DFT results

When Mo3Cu in Cmmm is calculated with r2SCAN, the formation energy is 0.16 eV/atom. When Cu3SbTe3S in R3m is calculated with r2SCAN, the formation energy is -0.12 eV/atom. We ran r2SCAN on Sb2GeS in I-42d and found that its computed band gap is 0.00 eV. When Hf2S (dihafnium sulfide) in P63/mmc (-0.75% (0001) biaxial strain) is calculated with r2SCAN (remark: without LO-TO splitting), the highest zone-center phonon is 319 cm-1. When ScAgSe2 in R3m is calculated with PBEsol, the volume is 22.9 Å³/atom. We ran r2SCAN on SrCuSi in P63/mmc (remark: without LO-TO splitting) and found that its highest zone-center phonon is 304 cm-1. We ran r2SCAN on NbPd4 in I4/m (-0.5% (001) biaxial strain) and found that its lattice constant a is 6.264 Å, its lattice constant c is 3.873 Å, its density is 11.33 g/cm³, its mean distance to the nearest neighbour is 2.758 Å, its shortest distance from Nb to its first shell of neighbours is 2.758 Å and its longest distance from Nb to its first shell of neighbours is 2.808 Å. When PdMn7 in Fm-3m is calculated with MACE-MPA-0 (machine-learned potential), the formation energy is 0.05 eV/atom. We ran HSEsol on HfS (hafnium monosulfide) in P63/mmc and found that its computed band gap is 0.00 eV. We ran r2SCAN+D3(BJ)-ATM on Ba3SrTa2S9 in P-3m1 and found that its electron effective mass is 0.36 m_e. When RbSnS2F in P21/m is calculated with PET-MAD-S 1.6 (machine-learned potential) (remark: without LO-TO splitting), the highest zone-center phonon is 436 cm-1. We ran PBEsol+D3(BJ) on Rb2MgCdAs2 in P-4m2 and found that its formation energy is -0.65 eV/atom. When BaRuFeS6 in P-6m2 is calculated with PBEsol, the formation energy is -0.66 eV/atom. We ran HSE06 on SrAu2Sn in R-3m (remark: without LO-TO splitting) and found that its highest zone-center phonon is 137 cm-1. We ran AM05 on Ag2ZnGeSeTe3 in Cm (remark: doubtful: it includes the strain energy of another functional's geometry) and found that its formation energy is -0.15 eV/atom. We ran MS2 on stannite Cu2ZnGeTe4 and found that its computed band gap is 0.00 eV.